According to hybrid DFT (HSE06), BaIn4Se7 (Pmn2_1, no. 31) has a calculated direct gap Eg^dir of 2.08 eV.
At the hybrid DFT (HSE06) level, CaMgZnAs2 (P3m1) shows a calculated direct gap Eg^dir of 1.56 eV and a calculated fundamental gap including spin–orbit effects of 1.45 eV.
At the r2SCAN+U level, AlMoO3 (P2_1/c, no. 14) shows a calculated direct gap Eg^dir of 4.14 eV.
According to hybrid DFT (HSE06), Cu2SiO3 (Cmc2_1, no. 36) has a calculated direct gap Eg^dir of 3.06 eV, a crystal density of 4.44 g/cm³ and a decomposition energy ΔEd (compound minus competing phases) of 121 meV per atom.